compound; space group; system; theory; remark; defect formation energy [eV]
cubic lead chloride; #225; neutral Cu interstitial, Cl-rich limit, 24-atom supercell; DFT-PBEsol; -; 2.46
AlPO4; I-4; neutral P vacancy, under -1.5% of biaxial strain in the (001) plane, 48-atom cell, from the pure elements; DFT-r2SCAN; doubtful: it includes the strain energy of another functional's geometry; 17.48
monoclinic Pb2SnSe3; #10; neutral H interstitial, 24-atom supercell, referenced to the pure elements; DFT (LDA); doubtful; 0.96
pyrite-type ZnSe2; Pa-3; neutral Zn vacancy, 24-atom cell, Zn-rich; DFT-PBEsol; -; 1.84
hexagonal InGa2P3; #186; neutral In monovacancy, 36-atom supercell, referenced to the pure elements; DFT-PBEsol; doubtful; 3.32
GaAlO3; R32; neutral Ga-on-Al antisite, 40-atom cell, from the pure elements; DFT-r2SCAN; -; 3.11
orthorhombic titanium orthosilicate; #65; neutral O monovacancy (next to 1 Si and 2 Ti), 24-atom supercell, referenced to the pure elements; SevenNet-0+D3(BJ) (machine-learned potential); -; 4.72
monoclinic Ga4Al3As7; #8; neutral Al monovacancy (site 1 of 3), 42-atom supercell, referenced to the pure elements; PBEsol+D3(BJ); doubtful: it includes the strain energy of another functional's geometry; 4.05
orthorhombic HfTiN; #65; neutral antisite Ti on the Hf sublattice, 24-atom supercell, referenced to the pure elements; SevenNet-l3i5 (machine-learned potential); -; -0.01
W3MoO12; P4; neutral W vacancy (site 3 of 3), 32-atom cell, from the pure elements; DFT-PBE; -; 16.79
Ti2Sn2S7Te; Pm; neutral S-on-Sn antisite (site 2 of 2), 24-atom cell, from the pure elements; PET-OMat-S (machine-learned potential); doubtful: it includes the strain energy of another functional's geometry; 2.57
monoclinic ScInSi2O7; #5; neutral Si interstitial, 33-atom supercell, referenced to the pure elements; MACE-MPA-0 (machine-learned potential); -; 3.30